Computed values

Q: What does r2SCAN with spin-orbit coupling give for MgZn3Te4 (I-42m)?
A: The r2SCAN valence-band split-off energy is 0.854 eV, the r2SCAN spin splitting at the valence band maximum is 0.000 meV, the r²SCAN spin-splitting energy ΔE at the CBM is 0.000 meV, the Rashba coupling strength α_R at the bottom of the conduction band in r2SCAN is 0.06 eV Å and the fraction of the CBM spin texture along a single axis (r2SCAN) is 50 %.

Task: estimate the r2SCAN with spin-orbit coupling result for half-Heusler ScNiSb.
Answer: r2SCAN valence-band split-off energy 0.104 eV, r2SCAN spin splitting at the valence band maximum 0.000 meV, r²SCAN spin-splitting energy ΔE at the CBM 3 meV, Rashba coupling strength α_R at the bottom of the conduction band in r2SCAN 0.14 eV Å and fraction of the CBM spin texture along a single axis (r2SCAN) 50 %

Q: What does r2SCAN with spin-orbit coupling give for LiScTe2 (R-3m)?
A: The r2SCAN valence-band split-off energy is 0.940 eV, the r2SCAN spin splitting at the valence band maximum is 0.000 meV, the valence-band-edge Rashba constant calculated with r²SCAN is 0.00 eV Å, the r²SCAN spin-splitting energy ΔE at the CBM is 0.000 meV and the Rashba coupling strength α_R at the bottom of the conduction band in r2SCAN is 0.00 eV Å.

Task: estimate the r2SCAN with spin-orbit coupling result for Ca3LuSb3 (R3c).
Answer: r2SCAN valence-band split-off energy 0.623 eV, r2SCAN spin splitting at the valence band maximum 0.000 meV, valence-band-edge Rashba constant calculated with r²SCAN 0.02 eV Å, r²SCAN spin-splitting energy ΔE at the CBM 0.000 meV and r2SCAN VBM valley splitting 0.000 meV

Task: estimate the r2SCAN with spin-orbit coupling result for MgBeSe2 (I-42d).
Answer: r2SCAN valence-band split-off energy 0.401 eV, r2SCAN spin splitting at the valence band maximum 0.000 meV, valence-band-edge Rashba constant calculated with r²SCAN 0.04 eV Å, r²SCAN spin-splitting energy ΔE at the CBM 0.000 meV and Rashba coupling strength α_R at the bottom of the conduction band in r2SCAN 0.00 eV Å

Q: What does r2SCAN with spin-orbit coupling give for TiIrP (F-43m)?
A: The r2SCAN valence-band split-off energy is 0.603 eV, the r2SCAN spin splitting at the valence band maximum is 1 meV, the r²SCAN spin-splitting energy ΔE at the CBM is 0.000 meV, the Rashba coupling strength α_R at the bottom of the conduction band in r2SCAN is 0.01 eV Å and the r2SCAN VBM valley splitting is 0.000 meV.

Task: estimate the r2SCAN with spin-orbit coupling result for Li3La3Sb4 (I-43d).
Answer: r2SCAN valence-band split-off energy 0.481 eV, r2SCAN spin splitting at the valence band maximum 0.000 meV, r²SCAN spin-splitting energy ΔE at the CBM 0.000 meV and r2SCAN VBM valley splitting 0.000 meV